Calculated properties

Within B3LYP-D4/C-PCM, the first intermediate in the wet H3PO4/H3O⁺ etch of SiO2, cleaving the Si-O bond of the cluster model Si(OSiH3)(OH)F-OSiH3 in aqueous solution (3 further explicit waters, etchant at 1 mol/L, its parts already together, associative path; at this point: adduct) is found to have a Si-O distance (bond to the leaving group) of 1.649 Å.
Within r2SCAN+rVV10, the band of the bend of GeH bonded to three Ge (2 modes per cell) at the reacting site after the step AsH3(g) → AsH2* + H* (at the two atoms of one dimer (bare Ge and bare Ge)) on clean Si(001)-2×1, with its top two layers of Ge (A_cell = 2.4 nm²) (remark: the product may have lower forms) is found to have a harmonic wavenumber (intensity-weighted mean) of 558 cm-1 and a harmonic wavenumber with D in place of H of 398 cm-1.
Within r2SCAN with a full core hole, an O atom (neighbours Ga at 1.95 Å (which has 6 O), Ga at 2.00 Å (5 O), Ga at 2.02 Å (5 O), In at 2.33 Å (6 O)) in amorphous InGaO_x (In/Ga = 1/1) (pristine structure from quench run 5, 1 eV line broadening, absolute energy scale set by the measured peak of ZnO) (remark: such values missed their lab check; a learned potential made the glass) is found to have an onset of the O K-edge absorption (where the cross-section reaches 0.25 Mb) of 532.63 eV, a centroid of the O K-edge absorption (over 528 to 548 eV) of 538.74 eV, a peak energy of the O K-edge absorption (1st of 3 peaks) of 534.8 eV, a peak energy of the O K-edge absorption (2nd of 3 peaks) of 537.1 eV and a peak energy of the O K-edge absorption (3rd of 3 peaks) of 540.0 eV.
Sn on Cd's site in zinc-blende CdTe (space group F-43m) (charge +2, atom: Cd with 4 Te at 2.81 to 2.96 Å, 4.7 Å from the defect) was studied in HSE06 ΔSCF on r2SCAN geometries (remark: such values missed their lab check, which had only other elements), where its core-level Cd 3d binding-energy shift (relative to the perfect crystal) equals 0.59 eV.
the dissociation of SiH3CH3* into CH3* and SiH3* on the Si-terminated Mo3Si(110) slab precovered by CO at 3.0 per nm² (lateral cell area: 1.35 nm²) was studied in rev-vdW-DF2 (remark: this method missed its lab check on clean surfaces' barriers), where its activation barrier from the adsorbed reactant equals 0.87 eV, its reverse activation barrier from the separately adsorbed products equals 0.78 eV, its energy of the transition state relative to the gas-phase reactant equals -0.53 eV and its energy of the transition state less that on the clean surface, both relative to the gas equals 0.01 eV.
MeCpH adsorbed on Al-terminated D023-ZrAl3(110) (MeCpH: 1-methylcyclopentadiene) was studied in r2SCAN+rVV10//rev-vdW-DF2 (remark: the same calculation in rev-vdW-DF2 missed its lab check on binding energies), where its harmonic free energy of adsorption at 10 Pa (200 °C) equals 0.22 eV, its harmonic free energy of adsorption at 10 Pa (300 °C) equals 0.50 eV and its harmonic free energy of adsorption at 10 Pa (400 °C) equals 0.77 eV.
Within r2SCAN+rVV10, a 3-layer stack of α-In2Se3-type In2S3 (fourfold side up) in AcBbA BaCcB CbAaC stacking (site letters run upward through the stack, cations lowercase and anions uppercase) (remark: rough, as the gap is nearly or fully closed) is found to have a spacing between the facing atomic planes of layers 1 and 2 (from the bottom) of 3.016 Å and a spacing between the facing atomic planes of layers 2 and 3 (from the bottom) of 3.019 Å.
The band of the Si-N stretch of NH2 bonded to Si (the lower in wavenumber of 2 such; one mode per cell) at the reacting site after the step N-HfCl(NH2)2* + NH3 → N-Hf(NH2)3* + HCl (earlier: HfCl4 binds at N-H and loses Cl as HCl, then NH3 replaces the grafted group's Cl with NH2, releasing HCl (twice)) on (0001) face of beta-Si3N4 carrying 6.0 NH2 sites and 6.0 NH sites per nm² (A_cell = 1.5 nm²) was studied in r2SCAN+rVV10 (remark: such values missed their lab check in r2SCAN+rVV10; the product may have lower forms; less sure, as it couples to atoms that were held), where its harmonic wavenumber equals 807 cm-1 and its harmonic wavenumber with D in place of H equals 774 cm-1.